First-principles data

formula  symmetry  theory  σ_abs/V for a small spherical nanoparticle in water at λ = 400–700 nm [μm²/μm³]  σ_abs/V for a small spherical nanoparticle in water at λ = 700–1350 nm [μm²/μm³]
Mg15Sb  P-6m2  r2SCAN  6.4  1.5
ThRu₃C  No. 221  r2SCAN  8.9  6.4
Sc₅Mg₂  No. 139  r2SCAN  21  5.9
MgAg2Au  P4/mmm  r2SCAN  31  1.7